DFT results

rev-vdW-DF2 predicts that the band of the bend of OH bonded to two Al (the 4th highest in wavenumber of 4 such; 4 modes per cell) at the reacting site before the step O-H* + O-MoF5* → (O)2MoF4* + HF (earlier: MoF6 binds at O-H and loses F as HF) on OH-terminated α-Al2O3(0001) with 15.3 bridging OH nm⁻² (simulation cell of 1.4 nm²) (remark: such values missed their lab check in r2SCAN+rVV10; less sure, as it couples to atoms that were held) has a harmonic wavenumber (intensity-weighted mean) of 670 cm-1.
ωB97X-D3(BJ) gives gaseous SiHBrI (name: bromoiodosilyl radical) a harmonic wavenumber (mode 1 of 6 in ascending order) of 99 cm-1, a harmonic wavenumber (mode 2 of 6 in ascending order) of 369 cm-1, a harmonic wavenumber (mode 3 of 6 in ascending order) of 462 cm-1, a harmonic wavenumber (mode 4 of 6 in ascending order) of 602 cm-1, a harmonic wavenumber (mode 5 of 6 in ascending order) of 728 cm-1 and a harmonic wavenumber (mode 6 of 6 in ascending order) of 2216 cm-1.
r²SCAN gives a complex of C at the N position and C at the Si position in beta-silicon nitride (charge -3, C1 symmetry, local vibrational mode: the 2nd highest of 2 found about its light atoms, in a phonon gap) (remark: its lab check passed, but had no case like this; further local modes may be missing; may lie within the host's longitudinal optical band) a harmonic wavenumber of 765 cm-1 and a harmonic wavenumber (¹³C in place of ¹²C at both of the defect's C) of 753 cm-1.
RPBE at r2SCAN's lattice predicts that B on Si's site next to a vacancy of Si in diamond cubic Si (Fd-3m) (charge -1, C3v symmetry, local vibrational mode: the only one, 2-fold degenerate) (remark: the ground state's spin is unsure) has a harmonic wavenumber (64-site cell) of 691 cm-1.
rev-vdW-DF2 gives the band of the wag of NH2 bonded to Hf and Si (the higher in wavenumber of 2 such; one mode per cell) at the reacting site after the step N-H* + HfCl4 → N-HfCl3* + HCl on low-cristobalite SiO2(101) (NH2 coverage: 4.9 nm⁻²) (simulation cell of 1.6 nm²) (remark: such values missed their lab check in r2SCAN+rVV10; one of several forms of this termination; the product may have lower forms) a harmonic wavenumber of 948 cm-1.
PBEsol at r2SCAN's lattice predicts that a complex of C at the O position and C at the O position in ordered Hf0.5Zr0.5O2 (Pc) (polar orthorhombic phase, Hf and Zr in alternate (001) planes, charge +2, at a 3-fold site of O, C1 symmetry, local vibrational mode: the only one, mainly a stretch of C-C) (remark: its lab check passed, but had no case like this) has a harmonic wavenumber of 1843 cm-1.
PBEsol at r2SCAN's lattice gives C on O's site in wurtzite ZnO (P63mc) (charge -1, Cs symmetry, local vibrational mode: the 3rd highest of 3) (remark: its lab check passed, but had no case like this; may lie within the host's longitudinal optical band) a harmonic wavenumber of 576 cm-1.
RPBE at r2SCAN's lattice predicts that a complex of H at an interstitial site and H at an interstitial site in zinc-blende Si0.5Ge0.5 (an ordered alloy, charge 0, C2v symmetry, local vibrational mode: the highest of 4, mainly a stretch of H-H) has a harmonic wavenumber (64-site cell, one k-point) of 3759 cm-1.